Computed values

Q: What does PET-OMat-S (machine-learned potential) give for Sc2TiSnN (P4/mmm) (remark: without LO-TO splitting)?
A: The highest zone-center phonon frequency is 508 cm-1.

Q: What does GFN1-xTB (tight binding) give for Al$_4$P$_2$AsSb (I$\bar{4}$, tetragonal) (remark: without LO-TO splitting)?
A: The highest zone-center phonon frequency is 415 cm-1.